Simulation summary

gallium zinc oxide (amorphous, 5 Ga per 1 Zn), Ga atom (bonded to 5 O; to 4 O without the defect; 3.37 Å from the defect) at an O vacancy (charge +2; the missing O was bonded to 3 Ga; nearest metals Ga at 2.6 Å, Ga at 2.7 Å, Ga at 2.8 Å, Ga at 3.0 Å and Ga at 3.4 Å); HSE06 on r2SCAN geometries (remark: such values missed their lab check; a learned potential made the glass); ⁷¹Ga quadrupolar coupling constant C_Q -16.7 MHz
a-In–Ga–Zn–O with cation ratio In:Ga:Zn = 2:1:2, Ga atom (bonded to 4 O; 3.29 Å from the defect) at an O vacancy (charge +2; the missing O was bonded to 1 In, 1 Ga and 1 Zn; nearest metals Ga at 1.9 Å, Zn at 2.0 Å, In at 2.6 Å, Ga at 3.3 Å and Ga at 3.3 Å); HSE06 on r2SCAN geometries (remark: such values missed their lab check; a learned potential made the glass; includes a lasting rearrangement of the glass); ⁷¹Ga quadrupolar coupling constant C_Q 17.8 MHz